| crystal | space group | case | functional | remark | result |
|---|---|---|---|---|---|
| ZrNbMn2 | Fm-3m | (110) facet, 6.5 Å film | MS-PBEl | doubtful: it includes the strain energy of another functional's geometry | surface energy 2.25 J/m2 |
| Rb2CuAuCl2Br4 | I4/mmm | S substituting for Br, 1 in 12 | r2SCAN | - | net spin moment of the cell 1 μB; largest spin moment on one atom 0.448 μB |